Formula & Symmetry & Case & Method & Work function Φ [eV] \\
\hline
monoclinic Zn$_{13}$Rh (100) & #12 & top layer Zn, then 2 Zn & DFT (r2SCAN) & 4.35 \\
rhombohedral Pt$_{4}$La$_{3}$ (14$\bar{5}$0) & #148 & top layer Pt, then La & DFT (r2SCAN) & 3.05 \\